According to r2SCAN meta-GGA, neutral antisite La on the Ru sublattice (La<sub>Ru</sub>) (next to 3 In and 6 La) in InRuLa (P31m) (27-atom supercell, elemental reference states) has an energy of formation of 0.91 eV.
According to DFT (PBEsol), a neutral vacant In site (Vac<sub>In</sub>) in BiInMg (F-43m) (24-atom supercell, elemental reference states) (remark: doubtful) has an energy of formation of 0.37 eV.
According to DFT-LDA, a neutral vacant Pd site (Vac<sub>Pd</sub>) in Cu<sub>4</sub>PdY<sub>5</sub> (P4/mmm) (40-atom supercell, elemental reference states) (remark: doubtful: it includes the strain energy of another functional's geometry) has an energy of formation of 2.45 eV.
According to DFT (PBEsol), a neutral vacant Se site (Vac<sub>Se</sub>) (next to 3 Cd and 3 Pb) in SnCdPb<sub>2</sub>Se<sub>4</sub> (R-3m) (32-atom supercell, elemental reference states) has an energy of formation of 2.22 eV.